PBEsol gives the (11-20) surface of trigonal In3P2As [P3m1, #156] (6.3-Å-thick slab) an ionization potential of 5.1 eV.

BLYP predicts that a free-standing 2D crystal of Hf2Zr2Se3S5 has an ionization potential of 5.8 eV.

HSE06@PBE predicts that a free-standing 2D crystal of monoclinic ZrSn3S8 [P2/m, #10] (2-layer) has an ionization potential of 7.3 eV.

HSE06 predicts that the (0 1 0) surface of monoclinic Tl2BiSbSe4 [C2/m, #12] (10.5-Å-thick slab) has an ionization potential of 4.5 eV.

BLYP+D3 predicts that the (1 0 0) surface of tetragonal GaAl4P5 [I-4m2, #119] (5.8-Å-thick slab) has an ionization potential of 5.1 eV.

LDA predicts that a free-standing 2D crystal of rhombohedral SnBiSbTe4 [R3m, #160] (layer number N = 1) has an ionization potential of 5.1 eV.

Experimentally, GaSe (phase not stated) has an ionisation energy of 5.4 eV. r2SCAN+D3(BJ) predicts that a free-standing 2D crystal of β-GaSe [P63/mmc, #194] (3-layer) has an ionization potential of 5.6 eV.

LDA predicts that a free-standing 2D crystal of GeSb2Te4 (remark: doubtful) has an ionization potential of 4.8 eV.

Experiment gives SnS2 (P-3m1) an ionisation energy of 6.44 eV (single crystal, 300 K, slight surface contamination, possible band bending, XPS). HSE06@PBE predicts that a free-standing 2D crystal of 2H-SnS2 (4-layer) has an ionization potential of 7.2 eV.

PBEsol+D3(BJ) gives a free-standing 2D crystal of monoclinic SnSSe [P21/m, #11] (2-layer) an ionization potential of 5.9 eV.

PBE+D3(BJ) gives a free-standing 2D crystal of edgarbaileyite (Hg6Si2O7) (layer number N = 1) an ionization potential of 5.6 eV.

PBE gives a (0001)-oriented slab of Ga2O3 (with a thickness of about 9 Å) an ionization potential of 6.8 eV.

PBEsol gives the (1 0 0) surface of monoclinic YTaO4 [P21, #4] (15.3-Å-thick slab) an ionization potential of 6.8 eV.

r²SCAN gives the (1 0 1) surface of tetragonal Bi2O2Te [I4/mmm, #139] (11.5-Å-thick slab) an ionization potential of 4.1 eV.

LDA predicts that the (11-20) surface of rhombohedral RbScO2 [R-3m, #166] (4.8-Å-thick slab) has an ionization potential of 3.7 eV.

MS2 predicts that a free-standing 2D crystal of rhombohedral BiSbSTe2 [R3m, #160] (2-layer) (remark: doubtful) has an ionization potential of 4.4 eV.